Calculations on nickel replacing gallium in zinc-blende GaP with r²SCAN (remark: this charge state isn't settled) yield a shortest Ni–P bond length, q = +1 of 2.18 angstrom and a Ni displacement from the ideal lattice site, charge state +1 of 0.13 angstrom.